Simulation summary

cubic Au1 Rh1 Th2 in Fm3̄m / r2SCAN / density: 13.15 g/cm³ / energy above competing phases: 233 meV/atom / cohesive energy: 5.79 eV/atom / states at Fermi level: 0.95 per eV per atom
orthorhombic Cd1 K2 O2 in Pbcn / r2SCAN with independent particles and HSE06's gap, at 589 nm / birefringence at 589 nm, if that lies below the direct gap: 0.130 / refractive index at 589 nm, if that lies below the direct gap: 1.89